First-principles data

With HSE06 (partly with r²SCAN force constants) + T-matrix and Boltzmann transport, we obtain for silver incorporated on the carbon sublattice in 4H-SiC (space group P6₃mc, #186) (4H polytype, hexagonal (h) C site, charge +3, no free-carrier scattering, 1e20 defects/cm³, averaged over directions) (remark: the same calculation in r2SCAN missed its lab check on dopants that give free carriers; the defect's scattering is probably a little low; from a small supercell, whose images affect the defect strongly) a lattice thermal conductivity κL at 200 K of 187 W/(m K), a lattice thermal conductivity κL at 400 K of 125 W/(m K) and a lattice thermal conductivity κL at 600 K of 93.2 W/(m K).